CaV2O4 (Fddd) by r²SCAN+U → net spin moment 0.00 μ_B/atom
TiMoC2 (R-3m) by DFT (PBEsol) → net spin moment 0.00 μ_B/atom
orthorhombic AlInO3 (Pna2_1, orthorhombic) by HISS → band gap calculated with HISS 5.06 eV, theoretical Eg^dir − Eg (HISS) 0.01 eV
hexagonal Au2Ti3C2 (0001) surface (P6_3mc, hexagonal) by DFT (r2SCAN) → specific surface energy 0.81 J/m^2
monoclinic BiK3O (20-1) surface (Cm, monoclinic) by r²SCAN+rVV10 (remark: may be polar) → specific surface energy 0.26 J/m^2
CdS (C2/m) by r²SCAN+rVV10 → B0 48 GPa; vs observed: CdS (wurtzite, P63mc): bulk modulus = 62 GPa (298 K)
ZnIn6Al2SnN10 (P1), neutral N vacancy, N-rich by DFT (r2SCAN) → formation enthalpy 0.51 eV
trigonal AlCo3Fe2 (P-3m1, trigonal) by DFT (r2SCAN) → atomic volume 11.4 Å³ per atom
orthorhombic Ga6MoSc (Cmmm, orthorhombic) by DFT (r2SCAN) → net spin moment 0.00 μ_B/atom
tetragonal Pt5TiGe (P4/mmm, tetragonal) by DFT (r2SCAN) → formation energy from the elements -0.76 eV/atom
CsSc4O2N3 (R-3m), (0001) surface by r²SCAN+rVV10 (remark: may be polar) → specific surface energy 1.95 J/m^2
Rh3S8 (R-3) by DFT (r2SCAN) → elastic shear modulus 64 GPa, modulus of elasticity 161 GPa